Computed values

1. MnCr₂Co₆Ge₃ (C2/m, #12): PET-OMat-S (machine-learned potential) enthalpy of formation -0.1 eV per atom
2. MgHgZn₂Se₂S₂ (Cm, #8): OFR2 enthalpy of formation -0.8 eV per atom
3. sodium cyanamide (C2/m, #12): rev-vdW-DF2 (remark: doubtful: it includes the strain energy of another functional's geometry) enthalpy of formation -0.6 eV per atom
4. eulytine (bismuth orthosilicate): SCAN+rVV10 enthalpy of formation -2.2 eV per atom
5. InAu₂SnBi (C2/m, #12): DFT (PBEsol) enthalpy of formation -0.1 eV per atom
6. Pd3Ni2 (C2/c): hybrid DFT (HSE06) (remark: doubtful: it includes the strain energy of another functional's geometry) enthalpy of formation -0.2 eV per atom
7. Fe₅Ir (Cmmm, #65): hybrid DFT (HSE06) (remark: doubtful: it includes the strain energy of another functional's geometry) enthalpy of formation -0.2 eV per atom
8. V2W5 (C2/m): DFT (PBEsol) enthalpy of formation -0.1 eV per atom
9. Mg3TiCoRh3 (I212121): DFT (r2SCAN) enthalpy of formation -0.5 eV per atom
10. CuGe (P6₃/mmc, #194): DFT-LDA (remark: doubtful: it includes the strain energy of another functional's geometry) enthalpy of formation 0.1 eV per atom
11. B₅N₄P (I4̄m2, #119): PET-OMAD-S (machine-learned potential) enthalpy of formation -0.9 eV per atom
12. NiAu₂ (I4/mmm, #139): hybrid DFT (HSE06) (remark: doubtful: it includes the strain energy of another functional's geometry) enthalpy of formation 0.1 eV per atom
13. NbSiSe (P4/nmm, #129), 2D sheet, 1-layer slab: r²SCAN+D3(BJ) enthalpy of formation -0.7 eV per atom
14. TiIr8 (I4/mmm): DFT-LDA (remark: doubtful: it includes the strain energy of another functional's geometry) enthalpy of formation -0.3 eV per atom
15. ordered HfS₁.₅Te₀.₅ (C2/m, #12): rev-vdW-DF2 (remark: doubtful: it includes the strain energy of another functional's geometry) enthalpy of formation -1.6 eV per atom
16. Ir₂Co₂NiAl₅ (P2/m, #10): PET-OMat-S (machine-learned potential) enthalpy of formation -0.7 eV per atom